Al2SSeTe [#1] (62% unlike-species pairs, P1 ordering) was studied in PBEsol (remark: doubtful: it relaxed to a cell whose proportions differ from the given one's by over 8%), where its static dielectric constant equals 9.6.
Within RPA@r²SCAN, CaSn2 [#166] is found to have a formation energy of -0.49 eV/atom.
Within LDA, copper dichloride [#14] is found to have a net magnetic moment of 0.32 μB/atom.
Within r²SCAN+rVV10, NbCrW4CN5 [Pm] is found to have a density of states within about 0.4 eV of the Fermi level of 0.305 states/eV per atom, a spin polarisation near the Fermi level of 23.29 % and a largest spin moment on one atom of 2.477 μB.
Within HSE06, V3IrN [#221] is found to have a density of states within about 0.2 eV of the Fermi level of 0.529 states/eV per atom, a shear modulus (Hill average) of 100.2 GPa, a Young's modulus (Hill average) of 271.1 GPa, an elastic constant C11 of 491.6 GPa, an elastic constant C12 of 212.4 GPa and an elastic constant C44 of 80.11 GPa.
Within r2SCAN, beta-trilithium tantalate (-3% strain applied along the [100] axis) (remark: doubtful) is found to have a hole mass (harmonic mean over directions) of 1.881 m_e.
Within PET-OMat-S+D3(BJ) (machine-learned potential), GaBr2I [C2/m] is found to have a bulk modulus of 7 GPa.
FePt4AgGa2 [#123] was studied in SCAN+rVV10 (remark: not the ground state), where its density of states within about 0.2 eV of the Fermi level equals 0.367 states/eV per atom, its spin polarisation near the Fermi level equals -38.33 % and its largest spin moment on one atom equals 3.308 μB.
BaSrRhGe [#160] was studied in r²SCAN-L (remark: doubtful: it includes the strain energy of another functional's geometry), where its formation energy equals -0.54 eV/atom.
Within HSE06, lanthanum zirconium oxide pyrochlore ((111)-plane biaxial strain: +2.4%, cell clamped out of plane) is found to have a mean electron effective mass of 0.80 m_e.
Within r2SCAN, Au6InGe [I4/mmm] is found to have a formation energy of -0.01 eV/atom.
CaLu2ZrO6 [#146] was studied in HSE06+BSE (remark: doubtful), where its binding energy of the lowest direct exciton equals 0.760 eV, its energy of the lowest bright exciton equals 5.532 eV and its refractive index at 589 nm with excitons equals 2.063.
Hf3CdC [#63] was studied in PET-OMat-S (machine-learned potential), where its bulk modulus equals 125 GPa.
IrCu2Al4 [#65] (at a pressure of 3 GPa) was studied in r2SCAN, where its longest distance from Cu to its first shell of neighbours equals 3.028 Å and its change in volume equals -1.914 %.
C15Bi2O15W3 [#2] (at a pressure of 1.5 GPa) was studied in DD-PBE0+SOC, where its theoretical smallest direct gap equals 2.809 eV.
elemental fluorine [#64] (at a pressure of 4 GPa) was studied in r²SCAN+D3(BJ), where its volume equals 11.1 Å³/atom.